DFT results

crystal & symmetry & case & functional & remark & result \\
\hline
AgCu₉ & P4/mmm & (110) slab, film 3.7 angstroms in thickness & LDA & - & electron work function 4.85 eV \\
CsHgFCl₂ & P2₁/m & (010) slab, film 4.5 angstroms in thickness & PBEsol & doubtful: the cells may differ in a second way, such as a distortion that only some of them made, so their differences needn't come from the stated change & CBM depth below vacuum 2.95 eV \\
Ag₂CdSiSeTe₃ & Cm & - & PBEsol & - & G_VRH 14.89 GPa; Hill-averaged Young's modulus 40.50 GPa; Poisson's ratio (Hill) 0.360; longitudinal acoustic velocity (polycrystalline average) 3.410 km/s; polycrystalline shear wave velocity 1.595 km/s \\
BaIrNiSi₂ & I4̄m2 & - & MACE-MPA-0 (machine-learned potential) & - & G_VRH 35.15 GPa; Hill-averaged Young's modulus 91.21 GPa; elastic constant C11 137.1 GPa; elastic constant C12 40.84 GPa; elastic constant C13 60.69 GPa; elastic constant C33 86.37 GPa \\